DFT results

When BaSiO3 [Pbcm] is calculated with r2SCAN+rVV10, the density is 4.99 g/cc, the decomposition energy ΔEd (compound minus competing phases) is 39 meV/atom and the cohesive energy Ec is 6.36 eV atom⁻¹. Measurements on BaSiO3 (P212121) find a density of 4.4 g/cm³ (given as specific gravity).
We ran vdW-DF3-opt2 on La3Te2I2 [R-3m, No. 166] and found that its density is 6.03 g/cc, its decomposition energy ΔEd (compound minus competing phases) is 16 meV/atom and its DOS at EF is 0.81 per eV per atom.
When Mo3N4S7Cl4 [P1, No. 1] is calculated with r2SCAN+rVV10, the net magnetic moment μ is 0.00 Bohr magnetons per atom.
We ran r2SCAN+rVV10 on chalcostibite CuSbS2 [Pnma] and found that its density is 4.91 g/cc and its cohesive energy Ec is 3.50 eV atom⁻¹. Experiment gives it a density of 4.95 g/cm³ (chalcostibite).
When TmNiSi2 [Cmcm, No. 63] is calculated with PBE, the shear modulus G is 63.4 GPa and the E is 163 GPa.
We ran HSE06 on Tl2HgSnS4 [I-42m, No. 121] and found that its computed bandgap energy is 1.60 eV.
When CoCrO3 [R3c, No. 161] is calculated with r2SCAN, the density is 5.83 g/cc and the cohesive energy Ec is 5.20 eV atom⁻¹.
We ran PBE on TbCuZn [Imm2, No. 44] (remark: 4f moments left out) and found that its net magnetic moment μ is 0.00 Bohr magnetons per atom.
When ZnIBr [I-42d] is calculated with r2SCAN, the enthalpy of formation is -0.86 eV atom⁻¹.
When CrB-type ScSi [Cmcm] is calculated with r2SCAN, the shear modulus G is 76 GPa and the E is 184 GPa.
We ran PBEsol on Pa2OsAs [R-3m] and found that its volume per atom is 22.8 Å^3/atom.
We ran r2SCAN+rVV10 on K2NiF4-type potassium tetrafluorocobaltate(II) and found that its enthalpy of formation is -2.75 eV atom⁻¹.
When Mg2CoMnO4 [Cmmm] is calculated with r2SCAN+U, the enthalpy of formation is -2.31 eV atom⁻¹.
We ran r2SCAN on VMoC2 [P63/mmc, No. 194] and found that its shear modulus G is 191 GPa and its E is 480 GPa.
When Y2Cr2C3 [C2/m, No. 12] is calculated with PBE, the density is 5.59 g/cc, the decomposition energy ΔEd (compound minus competing phases) is -77 meV/atom, the cohesive energy Ec is 6.07 eV atom⁻¹ and the DOS at EF is 0.69 per eV per atom.
We ran HSE06 on LiSrN [P42/mmc] and found that its computed bandgap energy is 1.14 eV.
When Co2ICl3 [C2, No. 5] is calculated with r2SCAN+U+rVV10, the maximum on-site magnetic moment is 2.55 μB, the saturation magnetic polarisation Js is 0.00 T and the energy by which FM order is favored over the best competing order is -25 meV per magnetic atom.
When NaIn2AlF6 [Fm-3m, No. 225] is calculated with PBEsol, the density is 4.59 g/cc.
We ran r2SCAN on Li2CrF6 [P42/mnm, No. 136] and found that its maximum on-site magnetic moment is 1.62 μB, its saturation magnetic polarisation Js is 0.25 T and its energy by which FM order is favored over the best competing order is 1 meV per magnetic atom.
We ran r2SCAN+U on InTaF6 [R-3, No. 148] and found that its density is 5.23 g/cc.
We ran r2SCAN on La2Pd3Si5 [Ibam, No. 72] and found that its density is 6.77 g/cc, its decomposition energy ΔEd (compound minus competing phases) is -30 meV/atom, its cohesive energy Ec is 5.22 eV atom⁻¹ and its DOS at EF is 0.26 per eV per atom.
When NaCuMn2F8 [P-1] is calculated with r2SCAN, the maximum on-site magnetic moment is 4.00 μB, the saturation magnetic polarisation Js is 0.62 T and the energy by which FM order is favored over the best competing order is -41 meV per magnetic atom.
We ran HSE06 on PdSnS2 [C2/c, No. 15] and found that its computed bandgap energy is 0.28 eV.
When Sc2HfCu2P4 [P-3m1, No. 164] (ISPIN = 1) is calculated with r2SCAN, the volume per atom is 17.1 Å^3/atom.